First-principles data

When Ag2BiSbS4 in C2/m is calculated with PET-OMat-S+D3(BJ) (machine-learned potential), the formation energy from the elements is -0.31 eV per atom. When Ge₂Sb₂O₅ in P3̄m1, No. 164 is calculated with DFT (LDA) (remark: doubtful: it includes the strain energy of another functional's geometry), the formation energy from the elements is -0.98 eV per atom. When WTaN₂ in P4/mmm, No. 123 is calculated with TPSS (remark: doubtful: it includes the strain energy of another functional's geometry), the formation energy from the elements is -0.33 eV per atom. When CoFeB₂ in Pmn2₁, No. 31 is calculated with WC (remark: doubtful: it includes the strain energy of another functional's geometry), the formation energy from the elements is -0.40 eV per atom. When ordered Cu₂Sb₀.₅As₀.₅ in P4mm, No. 99 is calculated with DFT (PBEsol), the formation energy from the elements is 0.01 eV per atom. We ran SevenNet-l3i5 (machine-learned potential) on InScSi₂O₇ in C2, No. 5 and found that its formation energy from the elements is -2.70 eV per atom. We ran revPBE on a freestanding sheet of ZrSnS₄ (remark: doubtful: it includes the strain energy of another functional's geometry) and found that its formation energy from the elements is -0.87 eV per atom. When CuAgCd in Imma, No. 74 is calculated with DFT (r2SCAN) (remark: doubtful: it includes the strain energy of another functional's geometry), the formation energy from the elements is 0.07 eV per atom. We ran PBE+D3(BJ) on AlB₇P₈ in P6̄m2, No. 187 and found that its formation energy from the elements is 0.15 eV per atom. We ran PET-OMAD-S (machine-learned potential) on LuAgK₂Cl₆ in Fm3̄m, No. 225 and found that its formation energy from the elements is -1.66 eV per atom. We ran DFT (PBEsol) on ordered Ba₀.₅Sr₀.₅Mg₂ in P6₃mc, No. 186 and found that its formation energy from the elements is -0.10 eV per atom. We ran DFT (r2SCAN) on ordered Hf₀.₅Zr₀.₅SiO₄ in Pm, No. 6 and found that its formation energy from the elements is -3.28 eV per atom.